First-principles data

We ran r2SCAN+rVV10 on SnSSe [P-3m1] ((0001) biaxial strain, ε∥ = +1.5%, ε⊥ = 0) and found that its electron effective mass m* is 0.34 m_e.
When Be2InN2Cl [P-6m2] (cell parameters taken from Be2YN2Cl) is calculated with mBJ, the electron effective mass m* is 0.35 m_e.
We ran DFT-LDA on InCu7O4 [C2/m] (+1% uniaxial strain along [001], other dimensions held) and found that its electron effective mass m* is 0.22 m_e.
We ran PBE+D3(BJ) on ordered AlTe0.5Se0.25S0.25 [P3m1] and found that its electron effective mass m* is 0.44 m_e.
We ran DFT (PBEsol) on ordered Sn0.5Si0.5O2 [C2] and found that its electron effective mass m* is 0.63 m_e.
We ran DFT (PBEsol) on ordered RbIn0.5Al0.5Se2 [I-42m] and found that its electron effective mass m* is 0.24 m_e.
We ran DFT (PBE) on cubic rubidium hexaiodoplatinate(IV) and found that its electron effective mass m* is 0.38 m_e.
We ran DFT-LDA on ordered Hf0.5Zr0.5NiSn [R3m] (-2% uniaxial strain parallel to [0001]) and found that its electron effective mass m* is 0.51 m_e.